Calculated properties

According to ωB97M-V/C-PCM//B3LYP-D4 with no outer waters, the electrode reaction [PtCl(OH)<sub>5</sub>]²⁻ + 2H⁺ + 2e⁻ ⇄ [PtCl(OH)<sub>3</sub>]²⁻ + 2H<sub>2</sub>O (aqueous) (remark: the same calculation in ωB97M-V/SMD missed its lab check) has a standard redox potential (vs. SHE) of 0.93 V. According to G0W0@ωB97X-D3(BJ)//ωB97X-D3(BJ), gaseous PtF6 (name: platinum hexafluoride) (remark: not checked against measurements) has a binding energy of the occupied level numbered 1 from the HOMO, degenerate sets counted once of 13.6 eV, a binding energy of the occupied level numbered 2 from the HOMO, degenerate sets counted once of 14.1 eV, a binding energy of the occupied level numbered 3 from the HOMO, degenerate sets counted once of 14.7 eV, a binding energy of the occupied level numbered 4 from the HOMO, degenerate sets counted once of 15.0 eV, a binding energy of the occupied level numbered 5 from the HOMO, degenerate sets counted once of 15.3 eV and a binding energy of the occupied level numbered 6 from the HOMO, degenerate sets counted once of 15.5 eV. At the DD-PBE0 on HSE06 geometries level, the Ge<sub>Al</sub>–C<sub>O</sub> complex in α-alumina [R-3c] (charge 0, spin 1/2, about C1 symmetry, nucleus: Al with 5 O at 1.86 to 2.05 Å and 1 C at 2.03 Å, 2.03 Å from the atom with the most spin) (remark: the isotropic part lacks core polarization) shows a ²⁷Al isotropic hyperfine coupling constant of 70.5 MHz and a ²⁷Al dipolar hyperfine coupling b (A<sub>∥</sub> = a<sub>iso</sub> + 2b) of 8.11 MHz. According to binary-encounter-Bethe (BEB) theory on G0W0 levels//ωB97X-D3(BJ), gaseous SiF2BrI (name: bromodifluoroiodosilane) (remark: not checked against measurements) has an electron collisional ionisation rate coefficient in a Maxwellian plasma with kT_e = 2 eV of 3.1e-16 m³/s, an electron collisional ionisation rate coefficient in a Maxwellian plasma with kT_e = 3 eV of 2.7e-15 m³/s, an electron collisional ionisation rate coefficient in a Maxwellian plasma with kT_e = 5 eV of 1.8e-14 m³/s and an electron collisional ionisation rate coefficient in a Maxwellian plasma with kT_e = 10 eV of 9.5e-14 m³/s. According to ωB97M-V/C-PCM//B3LYP-D4, the aqueous cleavage of the Si-N bond of Si(NHSiH3)2(NH2)-NH2 (a cluster model of silicon nitride) by HF2⁻ with NH4⁺ (3 further explicit waters, etchant at 1 mol/L, its parts already together, associative path) (remark: this method missed its lab check; ωB97M-V's Si-N barriers are far below those from measured etch rates) has an overall free-energy barrier ΔG‡ (25 °C, largest climb from the reactants or any earlier minimum, even an off-pathway one) of 41.5 kJ mol⁻¹ and a log₁₀(k<sub>TST</sub>/s⁻¹) per bond (25 °C, [preassociated etchant] = 1 M) of 5.5. According to harmonic transition-state theory on rev-vdW-DF2, the reaction Rh(cod)(Cp)* → Rh(cod)* + (Cp)* on Rh(111) precovered with 1.3 (Cp) per nm² (1.57 nm² cell, cod: 1,5-cyclooctadiene) (remark: this method missed its lab check on clean surfaces' barriers; the path may rise further; only an estimate, as no saddle converged; may be too fast, as any rise to the separated fragments isn't counted) has a log10 k<sub>fwd</sub> (s⁻¹) at 200 °C of 7.2, a log10 k<sub>fwd</sub> (s⁻¹) at 300 °C of 8.2 and a log10 k<sub>fwd</sub> (s⁻¹) at 400 °C of 8.9. At the r2SCAN on r2SCAN+rVV10 geometries level, a surface N atom (bonded to 3 Ga, and to Pt of the adsorbate; 0.1 Å above the adsorbate-free surface's top heavy atom) beside reacted Pt(MeCp)Me3 (split into C8H13Pt (on Ga and N) and CH3 (on Ga)) on GaN(10-10) (clean surface) (coverage 1.01 per nm²) (remark: other products may be lower) shows a Bader atomic charge q(N) in the electronic ground state of -1.48 e and an atoms-in-molecules (AIM) charge on N with the core vacancy present and its charge counted of -1.29 e. According to HSE06 ΔSCF on r2SCAN+rVV10 geometries, a surface In atom (bonded to 3 P, and to C of the adsorbate; level with the adsorbate-free surface's top heavy atom) beside the adsorbed product of the step ZnEt2 → ZnEt* + Et* on InP(110) (clean surface) (coverage 0.68 per nm²) (remark: its lab check passed, but had no case like this; the product may have lower forms) has a binding energy offset of the indium 3d5/2 photoemission peak from the substrate's own peak of -0.33 eV.